(11-20) Pb4CdS3Se2 surface [R3m, rhombohedral], thickness t = 8.3 Å / r2SCAN / ionization potential: 4.97 eV
V5As3 [C2/c, monoclinic] / r2SCAN / lattice constant a: 10.62 Å / lattice constant b: 9.427 Å / lattice constant c: 4.879 Å
W4PtCuAl10 [Fmmm, orthorhombic], point defect Sn_Al (next to 6 Al, 1 Cu, 1 Pt and 4 W), 1-in-20 replacement / HSE06 / density of states within about 0.4 eV of the Fermi level: 0.151 states/eV per atom
(1 1 0) ZnAl3 surface [P4/mmm, tetragonal], thickness t = 8.0 Å / r2SCAN+D3(BJ)-ATM / work function: 4.51 eV
alpha′-Ag3In [Pm-3m], Ni substituting for Ag, 4.17% Ni / r2SCAN (remark: doubtful) / density of states within about 0.4 eV of the Fermi level: 0.331 states/eV per atom
Hf3Zr2S9Se [P3m1], P substituting for S (site 7 of 9), 1 in 27 / r2SCAN+rVV10 / calculated widest gap near the Fermi level: 0.490 eV / calculated gap between filled and empty levels: 0.000 eV
(11-20) Cd2ZnS2Te surface [P3m1, trigonal], thickness t = 8.3 Å / r2SCAN / surface energy: 0.20 J/m²
(10-10) PdNiCu2 surface [R-3m, rhombohedral], thickness t = 6.7 Å / r2SCAN / net magnetic moment: 0.16 μB per atom